We ran r²SCAN on Si-site Br in Ca3SiO (Imma) (1-in-6 replacement) and found that its a-axis lattice constant is 6.668 Å, its length of lattice vector b is 9.408 Å, its unit-cell edge length c is 6.799 Å and its relative change in volume per atom is 2.805 %.

When Cs2SrCdAs2 (P-4m2) is calculated with HSE, the computed Eg is 1.3 eV.